Computed values

Cs2AgCuBr6 (I4/mmm) by SG4 -> E_form -0.98 eV/atom
orthorhombic CsKMgSnS4 (I222, #23) by HSE -> E_form -1.11 eV/atom
ZrSHCl (R3m) by r2SCAN+D3(BJ) -> E_form -1.60 eV/atom
rhombohedral BaCa2Mg2Sn2 (R-3m, #166) by GGA-PBEsol -> E_form -0.50 eV/atom
orthorhombic SrRhZn (Pnma, #62) by GGA-PBEsol -> E_form -0.29 eV/atom
tetragonal Ca2AsH (P4/nmm, #129) by GGA-PBEsol -> E_form -0.99 eV/atom
monoclinic Ni2Ru2Co4Si3Ge (Pm, #6) by HSE (remark: doubtful) -> E_form -0.42 eV/atom
monoclinic ScGaO3 (C2/c, #15) by GGA-PBEsol -> E_form -2.77 eV/atom
orthorhombic FrCs3CuBr3 (Amm2, #38) by r²SCAN -> E_form -1.42 eV/atom
monoclinic Sr4Ca3Zn2 (C2/m, #12) by HSE (remark: doubtful: it includes the strain energy of another functional's geometry) -> E_form -0.05 eV/atom
monoclinic Pb4SnSe2Te3 (Cm, #8) by r2SCAN+rVV10 (remark: doubtful: it includes the strain energy of another functional's geometry) -> E_form -0.51 eV/atom
tetragonal Mg4AgGa5 (P4/mmm, #123) by HSE (remark: doubtful: it includes the strain energy of another functional's geometry) -> E_form -0.10 eV/atom
orthorhombic Sr2Pt2SiGe5 (Amm2, #38) by MACE-MPA-0 (machine-learned potential) -> E_form -0.63 eV/atom
triclinic SiSbTe2S (P1, #1) by rev-vdW-DF2 -> E_form -0.22 eV/atom
orthorhombic NbFeP (Pnma, #62) by GGA-PBEsol -> E_form -1.04 eV/atom
PdF4 (I41md) by SCAN+rVV10 -> E_form -1.43 eV/atom
CuInTe2 (Pmn21) by r²SCAN -> E_form -0.32 eV/atom [lab value: CuInTe2 (I-42d): formation enthalpy -107.1 kJ/mol]
monoclinic TaMo3Se2S4Te2 (Cm, #8) by PET-OMAD-S (machine-learned potential) (remark: doubtful: it includes the strain energy of another functional's geometry) -> E_form -0.76 eV/atom
monoclinic Bi5SbS2Te7 (Cm, #8) by rVV10 -> E_form -0.24 eV/atom
YClBr2 (C2/m) by rVV10 -> E_form -2.29 eV/atom
orthorhombic VMoSi2Ge2 (Aem2, #39) by GGA-PBEsol -> E_form -0.38 eV/atom
monoclinic Ta2W2S7Se (Cm, #8), atomically thin sheet, 1 ML by rVV10 -> E_form -0.88 eV/atom
orthorhombic BaPb4Te2S3 (Imm2, #44) by HSE -> E_form -0.80 eV/atom
Co2NiCu3 (P3m1) by GGA-PBEsol -> E_form 0.09 eV/atom
orthorhombic Ba3Au3In6Si2Ge (Fmm2, #42) by r²SCAN -> E_form -0.56 eV/atom
MAX-phase Ti2GaC by GGA-PBEsol -> E_form -0.84 eV/atom
monoclinic ScBi2SeS3Cl (Cm, #8) by rMS-RPBEl (remark: doubtful: it includes the strain energy of another functional's geometry) -> E_form -0.81 eV/atom
TiVGe (I4/mmm) by GGA-PBEsol -> E_form -0.63 eV/atom
BaCa2Ti3F18 (Immm) by r²SCAN -> E_form -3.90 eV/atom
monoclinic PbO2 (C2/m, #12) by HSE (remark: doubtful: it includes the strain energy of another functional's geometry) -> E_form -0.70 eV/atom [lab value: PbO2 (tetragonal, P42/mnm): formation enthalpy -277.4 kJ/mol (298 K)]
monoclinic AuZn5 (P21/m, #11) by HSE (remark: doubtful: it includes the strain energy of another functional's geometry) -> E_form -0.08 eV/atom
Fr3FeF6 (Fm-3m) by GGA-PBEsol -> E_form -2.51 eV/atom